First-principles data

Compound  Symmetry  System  Functional  Remark  Surface energy [J/m2]
Zr5TiZn4  P4/mmm  (110) surface, 6.9 Å film  DFT-HSE06  doubtful: it includes the strain energy of another functional's geometry  1.79
SrMoF6 (strontium molybdenum fluoride)  I4/m  (110) face, 4.3 Å film  DFT-r2SCAN  doubtful: it includes the strain energy of another functional's geometry  0.27
LaNi2In intermetallic  R-3m  (11-20) face, 11.1 Å film  SevenNet-0 (machine-learned potential)  -  0.91
LiSn3BiTe5 (lithium tin bismuth telluride)  R3m  (11-20) face, 4.4 Å film  DFT-r2SCAN  -  0.18
ZrAgAl intermetallic  Cmcm  (100) face, 9.3 Å film  DFT-PBEsol  -  1.70
TiW3 intermetallic  Immm  (010) face, 8.9 Å film  DFT (LDA)  doubtful: it includes the strain energy of another functional's geometry  3.27
MgLaZnIn2 intermetallic  I-4m2  (100) face, 9.0 Å film  MS0  doubtful: it includes the strain energy of another functional's geometry  0.98
ordered Rb0.5K2.5P (11-20)  P3m1  14.1 Å film  DFT-HSE06  -  0.24
SrPtAl2 intermetallic  R-3m  (11-20) face, 8.6 Å film  DFT-HSE06  doubtful: it includes the strain energy of another functional's geometry  1.15
MgPt2In  I4/mmm  (100) surface, 6.2 Å film  DFT-HSE06  doubtful: it includes the strain energy of another functional's geometry  1.28
La3NOS2  C2/m  (100) surface, 7.8 Å film  DFT-r2SCAN  -  1.31
AlInSbAs (11-20)  P3m1  17.3 Å film  DFT (LDA)  doubtful: it includes the strain energy of another functional's geometry  0.60
CdZn4SeTe4  R3m  (11-20) surface, 8.6 Å film  DFT-r2SCAN  -  0.25
Ta5Mo  Cmmm  (010) surface, 13.8 Å film  EAM (force field)  -  2.06
C40 vanadium disilicide (11-20)  -  5.3 Å film  DFT-r2SCAN  -  2.31
Heusler AlCo2Nb (110)  Fm-3m  4.2 Å film  DFT-PBEsol  -  2.30